DFT results

fluorinated monoclinic HfO2(-111), with 18.3 F per nm², C atom (bonded to 3 H and S) of intact adsorbed MeSH, coverage 0.76 per nm² by PBEsol ΔSCF on r2SCAN+rVV10 geometries (remark: not checked against measurements; the surface is metastable, as it has a lower form; a bond of the surface opens) -> core-level C 1s binding-energy shift (relative to C bonded to 3 H and S in gaseous MeSH) -0.14 eV